DFT results

Mo substituting for one Rh atom at a depth of 1.8 Å in Rh(100) by BEEF-vdW on rescaled rev-vdW-DF2 geometries (remark: the same calculation in rev-vdW-DF2 missed its lab check on pure metals) → substitution energy of Mo for Rh relative to bulk Mo and bulk Rh -1.20 eV, ΔE_seg (this site minus the equivalent site at 3.7 Å depth) -0.43 eV
Ir substituting for one Si atom at a depth of 3.1 Å in Si-terminated C54 TiSi2(111), axes a < b < c by BEEF-vdW on rescaled rev-vdW-DF2 geometries (remark: the same calculation in rev-vdW-DF2 missed its lab check on pure metals; the clean surface is partly reconstructed) → substitution energy of Ir for Si relative to bulk Ir and bulk Si 0.28 eV, ΔE_seg (this site minus the equivalent site at 4.4 Å depth) -0.30 eV
In in place of one Al atom 2.1 Å below the Al/Co-terminated CoAl(110) surface by rev-vdW-DF2 (remark: this method missed its lab check on pure metals; run without spin, though it may be magnetic) → substitution energy of In for Al (In referenced to gas-phase InH3 minus 3/2 H2, Al to solid Al) 0.02 eV, ΔE_seg (this site minus the equivalent site at 4.1 Å depth) -0.05 eV
Zn-substituted PtSi(011) (Si-terminated, one Si → Zn, site depth 5.1 Å), axes b < a < c by rev-vdW-DF2 (remark: this method missed its lab check on pure metals) → substitution energy of Zn for Si relative to bulk Zn and bulk Si -0.08 eV
Ti substituting for one Cu atom at a depth of 5.4 Å in Cu(100) by rev-vdW-DF2 (remark: this method missed its lab check on pure metals) → substitution energy of Ti for Cu relative to bulk Ti and bulk Cu 0.07 eV
Ti in place of one Si atom 4.5 Å below the Si-terminated hexagonal MoSi2(10-11) surface by r²SCAN+rVV10 on rescaled rev-vdW-DF2 geometries (remark: the same calculation in rev-vdW-DF2 missed its lab check on pure metals) → substitution energy of Ti for Si relative to bulk Ti and bulk Si 0.50 eV
Si-terminated NbSi2(10-12) with one Nb atom 3.3 Å below the surface replaced by Ta by rev-vdW-DF2 (remark: this method missed its lab check on pure metals) → substitution energy of Ta for Nb relative to bulk Ta and bulk Nb 0.21 eV, ΔE_seg (this site minus the equivalent site at 4.1 Å depth) -0.01 eV
Ga in place of one W atom 2.2 Å below the W(110) surface by rev-vdW-DF2 (remark: this method missed its lab check on pure metals) → substitution energy of Ga for W (Ga referenced to gas-phase GaH3 minus 3/2 H2, W to solid W) -0.60 eV, ΔE_seg (this site minus the equivalent site at 4.4 Å depth) 0.14 eV
Ti_Ru in RuSi(110) (CsCl type, Ru/Si termination, depth 0.2 Å) by RPBE on rescaled rev-vdW-DF2 geometries (remark: the same calculation in rev-vdW-DF2 missed its lab check on pure metals) → substitution energy of Ti for Ru relative to bulk Ti and bulk Ru -0.02 eV, ΔE_seg (this site minus the equivalent site at 4.2 Å depth) -1.02 eV
In-substituted Al3Ti(110) (Al-terminated, one Al → In, site depth 1.1 Å) by RPBE on rescaled rev-vdW-DF2 geometries (remark: the same calculation in rev-vdW-DF2 missed its lab check on pure metals) → substitution energy of In for Al (In referenced to gas-phase InH3 minus 3/2 H2, Al to solid Al) -1.18 eV
S substituting for one Ir atom at a depth of 3.8 Å in Ir(100) by rev-vdW-DF2 (remark: this method missed its lab check on pure metals; the real surface reconstructs, unlike this one) → energy to replace one iridium atom with sulfur, using gaseous H2S minus H2 as the source and solid iridium as the sink 2.45 eV
In-substituted TaSi2(10-12) (Si-terminated, one Si → In, site depth 1.9 Å) by r²SCAN+rVV10 on rescaled rev-vdW-DF2 geometries (remark: the same calculation in rev-vdW-DF2 missed its lab check on pure metals) → substitution energy of In for Si (In referenced to gas-phase InH3 minus 3/2 H2, Si to solid Si) 0.20 eV, ΔE_seg (this site minus the equivalent site at 4.2 Å depth) 0.27 eV
one sulfur atom incorporated on the nickel sublattice of NiSi at 4.0 Å below the Ni/Si-terminated (111) face, axes b < a < c by r²SCAN+rVV10 on rescaled rev-vdW-DF2 geometries (remark: the same calculation in rev-vdW-DF2 missed its lab check on pure metals) → substitutional formation energy (S from H2S(g) − H2(g), Ni to ferromagnetic solid Ni) 3.21 eV
Mo in place of one Al atom in the top plane of the Al/Ir-terminated IrAl(110) surface by r²SCAN+rVV10 on rescaled rev-vdW-DF2 geometries (remark: the same calculation in rev-vdW-DF2 missed its lab check on pure metals) → substitution energy of Mo for Al relative to bulk Mo and bulk Al 2.46 eV, ΔE_seg (this site minus the equivalent site at 4.4 Å depth) -1.32 eV
one silver atom incorporated on the aluminum sublattice of Al3Sc at 2.5 Å below the Al/Sc-terminated (111) face by BEEF-vdW on rescaled rev-vdW-DF2 geometries (remark: the same calculation in rev-vdW-DF2 missed its lab check on pure metals) → substitution energy of Ag for Al relative to bulk Ag and bulk Al 0.59 eV, ΔE_seg (this site minus the equivalent site at 4.9 Å depth) 0.14 eV
one silver atom incorporated in MnP-type RhSi at the rhodium lattice site 0.8 Å below the (011) surface terminated by silicon, axes b < a < c by BEEF-vdW on rescaled rev-vdW-DF2 geometries (remark: the same calculation in rev-vdW-DF2 missed its lab check on pure metals) → substitution energy of Ag for Rh relative to bulk Ag and bulk Rh 1.72 eV, ΔE_seg (this site minus the equivalent site at 3.3 Å depth) -0.53 eV
Mg in place of one Ta atom 1.3 Å below the Al-terminated Al3Ta(110) surface by rev-vdW-DF2 (remark: this method missed its lab check on pure metals) → substitution energy of Mg for Ta relative to bulk Mg and bulk Ta 1.12 eV, ΔE_seg (this site minus the equivalent site at 4.0 Å depth) -0.50 eV
W in place of one Ru atom in the top plane of the Ru(0001) surface by rev-vdW-DF2 (remark: this method missed its lab check on pure metals) → substitution energy of W for Ru relative to bulk W and bulk Ru -0.17 eV, ΔE_seg (this site minus the equivalent site at 4.2 Å depth) 0.03 eV
Zr in place of one Si atom 1.4 Å below the Si-terminated NiSi2(111) surface by r²SCAN+rVV10 on rescaled rev-vdW-DF2 geometries (remark: the same calculation in rev-vdW-DF2 missed its lab check on pure metals; a host atom moved far off its site) → substitution energy of Zr for Si relative to bulk Zr and bulk Si 0.54 eV, ΔE_seg (this site minus the equivalent site at 4.6 Å depth) 0.11 eV
As in place of one Ni atom 1.4 Å below the Al-terminated NiAl(100) surface by RPBE on rescaled rev-vdW-DF2 geometries (remark: the same calculation in rev-vdW-DF2 missed its lab check on pure metals; the clean slab may be magnetic; metastable, as the impurity lies over 1 eV lower away from the site) → E_f(As_Ni) vs. AsH3(g) − 3/2 H2(g) and FM solid Ni 1.96 eV
Si-terminated IrSi(011) with one Ir atom 0.6 Å below the surface replaced by O, axes b < a < c, O relaxes off the site by RPBE on rescaled rev-vdW-DF2 geometries (remark: the same calculation in rev-vdW-DF2 missed its lab check on pure metals) → energy to replace one iridium atom with oxygen, using gaseous H2O minus H2 as the source and solid iridium as the sink 0.90 eV, ΔE_seg (this site minus the equivalent site at 3.5 Å depth) -1.40 eV
Si-terminated CoSi2(111) with one Co atom 3.8 Å below the surface replaced by Sc, Sc relaxes off the site by rev-vdW-DF2 (remark: this method missed its lab check on pure metals; the thin clean slab is slightly more stable with its upper planes slid; a host atom moved far off its site) → reaction energy for substituting Sc for Co, consuming solid Sc and forming ferromagnetic solid Co 1.86 eV
substitutional S atom in the top layer of Mo(100) by r²SCAN+rVV10 on rescaled rev-vdW-DF2 geometries (remark: the same calculation in rev-vdW-DF2 missed its lab check on pure metals; run without spin, though it may be magnetic; metastable, as the impurity lies lower away from the site) → energy to replace one molybdenum atom with sulfur, using gaseous H2S minus H2 as the source and solid molybdenum as the sink -2.18 eV, ΔE_seg (this site minus the equivalent site at 4.6 Å depth) -4.09 eV
Ga-substituted RuAl(100) (Al-terminated, one Al → Ga, site depth 5.8 Å) by BEEF-vdW on rescaled rev-vdW-DF2 geometries (remark: the same calculation in rev-vdW-DF2 missed its lab check on pure metals) → substitution energy of Ga for Al (Ga referenced to gas-phase GaH3 minus 3/2 H2, Al to solid Al) -0.59 eV